First-principles data

Q: What does r²SCAN + SOC give for electron carriers in Pt3Sb (space group I4/mmm) (remark: The undoped crystal's own electrons and holes change the coefficient by 10 μV/K or more up to 10²¹ per cm³ at 300 K, up to 10²¹ at 600 K and up to 10²¹ at 900 K, and the second set's often at heavier doping and lower temperature too. Those values hang on the overlap, and on giving electrons and holes the same relaxation time. HSE06 gives these bands no gap)?
A: The thermopower at 900 K for a doping level of 1e+20 cm⁻³ is -7 μV/K.

Q: What does r²SCAN + SOC give for Fe2Al (space group I4/mmm)?
A: The local orbital moment on Fe for spin quantisation along the c axis is 0.054 μ_B, the local orbital moment on Al for spin quantisation along the c axis is -0.001 μ_B, the Fe orbital moment for magnetization along the a axis is 0.057 μ_B and the Al orbital moment for magnetization along the a axis is -0.003 μ_B.